corundum (Al$_{2}$O$_{3}$), F on the O site neighboring N on the O site, defect charge -1, electron spin 1/2, point symmetry ~C1; r2SCAN on HSE06 geometries (remark: this charge is never the stable one); spin population summed over all Al atoms 0.51 electrons; spin population summed over all F atoms 0.14 electrons; spin population summed over all N atoms 0.02 electrons; spin population summed over all O atoms 0.33 electrons
wurtzite AlN, Hf on the Al site neighboring Si on the Al site, defect charge +1, electron spin 1/2, point symmetry ~C1; HSE06 (remark: sensitive to the k-mesh); spin population summed over all Al atoms 0.22 electrons; spin population summed over all Hf atoms 0.49 electrons; spin population summed over all N atoms 0.27 electrons; spin population summed over all Si atoms 0.02 electrons